First-principles data

At the hybrid DFT (HSE06) level, Ag2CdSiS2Se2(110) surface [Fmm2] (14.1 Å thick film) shows a mean nearest-neighbor separation of 2.310 Å, a slab thickness between the outermost nuclei of 15.01 Å and a minimum interatomic distance of 2.081 Å.
At the DFT (r2SCAN) level, the (100) surface of NiAl2 [I4/mmm] (10.0 Å film) shows a mean nearest-neighbor separation of 2.392 Å, a slab thickness between the outermost nuclei of 8.562 Å and a minimum interatomic distance of 2.306 Å.
At the DFT (r2SCAN) level, SrPd2GaSn(100) surface [P4/nmm] (4.6 Å thick film) shows a mean nearest-neighbor separation of 2.651 Å, a slab thickness between the outermost nuclei of 2.881 Å and a minimum interatomic distance of 2.483 Å.
According to DFT (r2SCAN), CaAgGe2(010) surface [P21/m] (6.4 Å thick film) has a mean nearest-neighbor separation of 2.649 Å, a slab thickness between the outermost nuclei of 4.507 Å and a minimum interatomic distance of 2.424 Å.
According to DFT (r2SCAN), ordered Hf0.5Zr0.25Ti0.25N(010) surface [C2/m] (6.3 Å thick film) has a mean nearest-neighbor separation of 2.076 Å, a slab thickness between the outermost nuclei of 4.950 Å and a minimum interatomic distance of 2.000 Å.
According to DFT (PBEsol), a (110)-cut slab of MgY2Ag (about 10 Å thick, with gold in place of the outermost silver) has a mean nearest-neighbor separation of 3.030 Å, a vertical distance between the top and bottom atoms of 7.944 Å and a substituent–host nearest-neighbor distance in the film of 2.895 Å.
According to hybrid DFT (HSE06), AgZn2AlSe4(100) surface [I-42m] (8.6 Å thick film) has a mean nearest-neighbor separation of 2.376 Å, a slab thickness between the outermost nuclei of 8.894 Å and a minimum interatomic distance of 2.290 Å.
According to DFT (r2SCAN), Ca5MnP4(010) surface [Cm] (4.0 Å thick film) (remark: not the ground state) has a mean nearest-neighbor separation of 2.597 Å, a slab thickness between the outermost nuclei of 4.739 Å and a minimum interatomic distance of 2.385 Å.
According to DFT (r2SCAN), Mg2PtSn(11-20) surface [P63/mmc] (11.5 Å thick film) has a mean nearest-neighbor separation of 2.685 Å, a slab thickness between the outermost nuclei of 9.623 Å and a minimum interatomic distance of 2.573 Å.
According to DFT (r2SCAN), MgPdGa(010) surface [Pnma] (4.2 Å thick film) has a mean nearest-neighbor separation of 2.575 Å, a slab thickness between the outermost nuclei of 2.280 Å and a minimum interatomic distance of 2.544 Å.
According to hybrid DFT (HSE06), TlPS3(110) surface [Immm] (20.5 Å thick film) has a mean nearest-neighbor separation of 2.268 Å, a slab thickness between the outermost nuclei of 18.78 Å and a minimum interatomic distance of 1.968 Å.
According to DFT (PBEsol), MgHfNi2Bi2(110) surface [I-42d] (8.7 Å thick film) has a mean nearest-neighbor separation of 2.576 Å, a slab thickness between the outermost nuclei of 6.973 Å and a minimum interatomic distance of 2.446 Å.
According to DFT (r2SCAN), LaTa2Fe3(110) surface [P4/mmm] (10.7 Å thick film) has a mean nearest-neighbor separation of 2.634 Å, a slab thickness between the outermost nuclei of 10.30 Å and a minimum interatomic distance of 2.479 Å.
According to DFT (r2SCAN), Ca3MgIn4(110) surface [P4/mmm] (10.5 Å thick film) has a mean nearest-neighbor separation of 3.200 Å and a minimum interatomic distance of 3.021 Å.
According to DFT (r2SCAN), the (311) surface of ScRh3 [Pm-3m] (3.5 Å film) has a mean nearest-neighbor separation of 2.576 Å, a slab thickness between the outermost nuclei of 2.381 Å and a minimum interatomic distance of 2.548 Å.
At the DFT (PBEsol) level, the (010) surface of CrNiP [Pnma] (7.0 Å film) (remark: not the ground state) shows a mean nearest-neighbor separation of 2.240 Å, a slab thickness between the outermost nuclei of 5.367 Å and a minimum interatomic distance of 2.180 Å.